First-principles data

When the reaction RuCl2(CO)3(g) + O3(g) → Ru(s) + 3 CO2(g) + Cl2(g) is calculated with optB88-vdW//rev-vdW-DF2 (remark: this method missed its lab check, putting depositions too far uphill), the electronic energy change of the reaction, ΔE is -6.84 eV, the reaction Gibbs energy at 200 °C with all gaseous species at partial pressures of 1 bar is -7.76 eV, the reaction Gibbs energy at 300 °C with all gaseous species at partial pressures of 1 bar is -7.96 eV and the reaction Gibbs energy at 400 °C with all gaseous species at partial pressures of 1 bar is -8.15 eV.
When the reaction WCl6(g) + 5 SiH2Cl2(g) → WSi2(s) + 3 SiCl2(g) + 10 HCl(g) is calculated with rev-vdW-DF2 (remark: this method missed its lab check, putting depositions too far uphill), the electronic energy change of the reaction, ΔE is 7.27 eV, the reaction Gibbs energy at 200 °C with all gaseous species at partial pressures of 1 bar is 2.36 eV, the reaction Gibbs energy at 300 °C with all gaseous species at partial pressures of 1 bar is 1.40 eV and the reaction Gibbs energy at 400 °C with all gaseous species at partial pressures of 1 bar is 0.45 eV.
When the reaction MoF6(g) + (CH3)2NNH2(g) → Mo(s) + 2 HCN(g) + 6 HF(g) is calculated with RPBE//rev-vdW-DF2 (remark: this method missed its lab check, putting depositions too far uphill), the electronic energy change of the reaction, ΔE is 3.63 eV, the reaction Gibbs energy at 200 °C with all gaseous species at partial pressures of 1 bar is -0.97 eV, the reaction Gibbs energy at 300 °C with all gaseous species at partial pressures of 1 bar is -1.85 eV and the reaction Gibbs energy at 400 °C with all gaseous species at partial pressures of 1 bar is -2.73 eV.
We ran optB88-vdW//rev-vdW-DF2 on the reaction Ti(N(CH3)2)4(g) + Si2H6(g) → TiSi2(s) + 4 CH3NCH2(g) + 5 H2(g) (remark: this method missed its lab check, putting depositions too far uphill) and found that its electronic energy change of the reaction, ΔE is 4.91 eV, its reaction Gibbs energy at 200 °C with all gaseous species at partial pressures of 1 bar is -0.13 eV, its reaction Gibbs energy at 300 °C with all gaseous species at partial pressures of 1 bar is -1.02 eV and its reaction Gibbs energy at 400 °C with all gaseous species at partial pressures of 1 bar is -1.91 eV.
When the reaction 3/2 Mo(s) + O3(g) → 3/2 MoO2(s) is calculated with optB88-vdW//rev-vdW-DF2 (remark: not checked against measurements), the electronic energy change of the reaction, ΔE is -11.21 eV, the reaction Gibbs energy at 200 °C with all gaseous species at partial pressures of 1 bar is -10.13 eV, the reaction Gibbs energy at 300 °C with all gaseous species at partial pressures of 1 bar is -9.92 eV and the reaction Gibbs energy at 400 °C with all gaseous species at partial pressures of 1 bar is -9.71 eV.
When the conversion of IrH(CO)4(g) + 2 O2(g) into elemental Ir(s) + 4 CO2(g) + 1/2 H2(g) is calculated with optB88-vdW//rev-vdW-DF2 (remark: this method missed its lab check, putting depositions too far uphill), the electronic energy change of the reaction, ΔE is -10.08 eV, the reaction Gibbs energy at 200 °C with all gaseous species at partial pressures of 1 bar is -10.50 eV, the reaction Gibbs energy at 300 °C with all gaseous species at partial pressures of 1 bar is -10.60 eV and the reaction Gibbs energy at 400 °C with all gaseous species at partial pressures of 1 bar is -10.71 eV.
When the reaction Rh(MeCp)(chd)(g) → Rh(s) + chd(g) + cyclo[C(CH2)CHCHCHCH](g) + 1/2 H2(g) (chd: 1,3-cyclohexadiene) is calculated with optB88-vdW//rev-vdW-DF2 (remark: this method missed its lab check, putting depositions too far uphill), the electronic energy change of the reaction, ΔE is 1.17 eV, the reaction Gibbs energy at 200 °C with all gaseous species at partial pressures of 1 bar is -0.15 eV, the reaction Gibbs energy at 300 °C with all gaseous species at partial pressures of 1 bar is -0.39 eV and the reaction Gibbs energy at 400 °C with all gaseous species at partial pressures of 1 bar is -0.62 eV.
We ran RPBE//rev-vdW-DF2 on the reaction 3/2 Ru(s) + O3(g) → 3/2 RuO2(s) (remark: not checked against measurements) and found that its electronic energy change of the reaction, ΔE is -5.23 eV, its reaction Gibbs energy at 200 °C with all gaseous species at partial pressures of 1 bar is -4.15 eV, its reaction Gibbs energy at 300 °C with all gaseous species at partial pressures of 1 bar is -3.94 eV and its reaction Gibbs energy at 400 °C with all gaseous species at partial pressures of 1 bar is -3.73 eV.
When the reaction Ni(CH2CHCH2)Cp(g) + 6 SiH2I2(g) → NiSi2(s) + CpH(g) + 4 SiHI3(g) + CH3CHCH2(g) + 3 H2(g) is calculated with r2SCAN+rVV10//rev-vdW-DF2 (remark: this method missed its lab check, putting depositions too far uphill), the electronic energy change of the reaction, ΔE is -2.39 eV, the reaction Gibbs energy at 200 °C with all gaseous species at partial pressures of 1 bar is -3.23 eV, the reaction Gibbs energy at 300 °C with all gaseous species at partial pressures of 1 bar is -3.42 eV and the reaction Gibbs energy at 400 °C with all gaseous species at partial pressures of 1 bar is -3.61 eV.
We ran rev-vdW-DF2 on the reaction 2 Al(CH3CH(CH2)CH3)3(g) + 1/2 [RhCl(PF3)2]2(g) → RhAl(s) + Al(CH3CH(CH2)CH3)2Cl(g) + 4 CH3C(CH2)CH3(g) + 2 PF3(g) + 2 H2(g) (remark: this method missed its lab check, putting depositions too far uphill) and found that its electronic energy change of the reaction, ΔE is 0.49 eV, its reaction Gibbs energy at 200 °C with all gaseous species at partial pressures of 1 bar is -4.94 eV, its reaction Gibbs energy at 300 °C with all gaseous species at partial pressures of 1 bar is -5.92 eV and its reaction Gibbs energy at 400 °C with all gaseous species at partial pressures of 1 bar is -6.90 eV.
When the reaction Ru(acac)2(CO)2(g) + 1/2 Si2H6(g) → RuSi(s) + 2 CH3CHO(g) + 2 C2H4(g) + 4 CO(g) + 1/2 H2(g) (acac: acetylacetonate) is calculated with RPBE//rev-vdW-DF2 (remark: this method missed its lab check, putting depositions too far uphill), the electronic energy change of the reaction, ΔE is 3.40 eV, the reaction Gibbs energy at 200 °C with all gaseous species at partial pressures of 1 bar is -2.28 eV, the reaction Gibbs energy at 300 °C with all gaseous species at partial pressures of 1 bar is -3.36 eV and the reaction Gibbs energy at 400 °C with all gaseous species at partial pressures of 1 bar is -4.43 eV.
We ran rev-vdW-DF2 on the reaction Ta(N(CH3)2)5(g) + 3/2 [AlCl3]2(g) + 2 H2(g) → Al3Ta(s) + 5 CH3NCH2(g) + 9 HCl(g) (remark: this method missed its lab check, putting depositions too far uphill) and found that its electronic energy change of the reaction, ΔE is 16.66 eV, its reaction Gibbs energy at 200 °C with all gaseous species at partial pressures of 1 bar is 8.89 eV, its reaction Gibbs energy at 300 °C with all gaseous species at partial pressures of 1 bar is 7.46 eV and its reaction Gibbs energy at 400 °C with all gaseous species at partial pressures of 1 bar is 6.03 eV.
When the net deposition reaction NbBr5 (g) + 13⁄4 SiH2Cl2 (g) -> NbSi2 (s) + 5⁄4 SiBr4 (g) + 13⁄2 HCl (g) is calculated with rev-vdW-DF2 (remark: this method missed its lab check, putting depositions too far uphill), the electronic energy change of the reaction, ΔE is 3.05 eV, the reaction Gibbs energy at 200 °C with all gaseous species at partial pressures of 1 bar is 1.06 eV, the reaction Gibbs energy at 300 °C with all gaseous species at partial pressures of 1 bar is 0.68 eV and the reaction Gibbs energy at 400 °C with all gaseous species at partial pressures of 1 bar is 0.29 eV.
We ran r2SCAN+rVV10//rev-vdW-DF2 on the reaction 3 Rh(acac)3(g) + 8 SiH2I2(g) → Rh3Si4(s) + 4 SiI4(g) + 9 CH3CCH(g) + 9 CH2CO(g) + 7/2 H2(g) + 9 H2O(g) (acac: acetylacetonate) (remark: this method missed its lab check, putting depositions too far uphill) and found that its electronic energy change of the reaction, ΔE is 24.79 eV, its reaction Gibbs energy at 200 °C with all gaseous species at partial pressures of 1 bar is 5.12 eV, its reaction Gibbs energy at 300 °C with all gaseous species at partial pressures of 1 bar is 1.36 eV and its reaction Gibbs energy at 400 °C with all gaseous species at partial pressures of 1 bar is -2.36 eV.
We ran rev-vdW-DF2 on the reaction Co(iPr-dad)2(g) + 3/2 SiH3Cl(g) → CoSi(s) + 2 CH3CH(CH3)NCCHNC(CH3)CH3(g) + 1/2 SiHCl3(g) + 4 H2(g) (iPr-dad: 1,4-diisopropyl-1,4-diazabutadiene) (remark: this method missed its lab check, putting depositions too far uphill) and found that its electronic energy change of the reaction, ΔE is 2.20 eV, its reaction Gibbs energy at 200 °C with all gaseous species at partial pressures of 1 bar is -1.22 eV, its reaction Gibbs energy at 300 °C with all gaseous species at partial pressures of 1 bar is -1.82 eV and its reaction Gibbs energy at 400 °C with all gaseous species at partial pressures of 1 bar is -2.41 eV.
We ran rev-vdW-DF2 on the reaction [NiCl2]2(g) + 8/7 SiH3CH3(g) → Ni2Si(s) + 1/7 SiCl4(g) + 8/7 CH3(g) + 24/7 HCl(g) (remark: this method missed its lab check, putting depositions too far uphill) and found that its electronic energy change of the reaction, ΔE is -1.52 eV, its reaction Gibbs energy at 200 °C with all gaseous species at partial pressures of 1 bar is -2.92 eV, its reaction Gibbs energy at 300 °C with all gaseous species at partial pressures of 1 bar is -3.18 eV and its reaction Gibbs energy at 400 °C with all gaseous species at partial pressures of 1 bar is -3.44 eV.